First-principles data

Sc3RuCoGa4 (P3), neutral Co interstitial, 27-atom cell | BEEF-vdW | electronic DOS in a window of about ±0.4 eV centered on the Fermi energy: 0.561 states/eV per atom
Ti3Pt (Pm-3n), Ir substituting for Pt, 12.5% Ir | r²SCAN+SOC | electronic DOS in a window of about ±0.4 eV centered on the Fermi energy: 1.171 states/eV per atom
RbCu4Se3 (P4/mmm), Cd substituting for Cu, 1 in 16 | LDA | electronic DOS in a window of about ±0.4 eV centered on the Fermi energy: 0.393 states/eV per atom
Ti5Nb2Au (I4/mmm), W substituting for Ti (next to 8 Ti), 1 in 20 | BEEF-vdW | electronic DOS in a window of about ±0.4 eV centered on the Fermi energy: 1.496 states/eV per atom
Ti3Co2Au3 (P-62m), Cd substituting for Au, 1 in 9 | r²SCAN | electronic DOS in a window of about ±0.4 eV centered on the Fermi energy: 0.653 states/eV per atom
CuAl2-type Ta2Ni, substitutional Pt on the Ni site (Pt_Ni), 1 in 8 | MS0 | electronic DOS in a window of about ±0.4 eV centered on the Fermi energy: 0.858 states/eV per atom
monoclinic Ca3Cu2Ga9 (#12) | GGA-PBEsol | electronic DOS in a window of about ±0.4 eV centered on the Fermi energy: 0.264 states/eV per atom
TaMoN (P4/nmm), Sb substituting for Mo, 25% Sb | GGA-PBEsol | electronic DOS in a window of about ±0.4 eV centered on the Fermi energy: 0.402 states/eV per atom
monoclinic Ti4PdS8 (#12) | GGA-PBEsol | electronic DOS in a window of about ±0.4 eV centered on the Fermi energy: 0.367 states/eV per atom
orthorhombic V2TaNbO8 (#35) | GGA-PBEsol | electronic DOS in a window of about ±0.4 eV centered on the Fermi energy: 0.362 states/eV per atom | spin polarization P close to the Fermi level: 84.78 % | largest local spin magnetic moment μ_spin: 1.671 Bohr magnetons
tetragonal Ti3Fe2Cu (#123) | LDA | electronic DOS in a window of about ±0.4 eV centered on the Fermi energy: 0.764 states/eV per atom
rhombohedral Pt4CuAl7 (#160), neutral O in an interstitial position (O_i), 48-atom cell | GGA-PBEsol | electronic DOS in a window of about ±0.4 eV centered on the Fermi energy: 0.381 states/eV per atom
cubic IrPdCuGa (#216) | HSE | electronic DOS in a window of about ±0.4 eV centered on the Fermi energy: 0.257 states/eV per atom
tetragonal Ti2MnIr2CoAl2 (#115), neutral Co-on-Mn antisite defect (Co_Mn), 32-atom cell | r²SCAN (remark: doubtful) | electronic DOS in a window of about ±0.4 eV centered on the Fermi energy: 0.268 states/eV per atom | spin polarization P close to the Fermi level: 67.70 % | net μ_spin per cell: 8 Bohr magnetons | largest local spin magnetic moment μ_spin: 3.722 Bohr magnetons
rhombohedral Li8IrO6 (#148) | TASK | electronic DOS in a window of about ±0.4 eV centered on the Fermi energy: 0.222 states/eV per atom | spin polarization P close to the Fermi level: -71.23 % | largest local spin magnetic moment μ_spin: 0.709 Bohr magnetons
monoclinic NiCuAl2 (#8), neutral Ni-on-Al antisite defect (Ni_Al) (next to 9 Al and 3 Ni), 36-atom cell | GGA-PBEsol | electronic DOS in a window of about ±0.4 eV centered on the Fermi energy: 0.560 states/eV per atom